Calculated properties

## bare Ru(0001), H2 adsorbed on a full inhibitor layer of (diethylamino)trimethylsilane (bound by SiMe3(NEt2) → SiC7H18N* + ½ H2; 1.9 per nm²), 1.57 nm² cell
RPBE//r2SCAN+rVV10 results
remark: r2SCAN+rVV10 missed its lab check on layers' densities and losses; includes a rearrangement of the surface; the adsorbed molecule has a nearly broken bond
E_ads of the molecule (negative = bound): 0.09 eV